Computed values

CaAl2Si2-type BaMg2As2 [P-3m1], (11-20) surface, 6.7 Å film by DFT-PBEsol → ionization potential (IP) 3.90 eV
4H-PbI2, nanosheet, N = 3 layers by r2SCAN+rVV10 → ionization potential (IP) 6.53 eV